Calculated properties

intermetallic YScIrNi (space group F-43m, cubic), (110) surface, 11.6 Å film | hybrid DFT (HSE06) | calculated energy band gap: 0.00 eV
barium yttrium oxide (space group Fd-3m, cubic) | SCAN0 | calculated energy band gap: 5.80 eV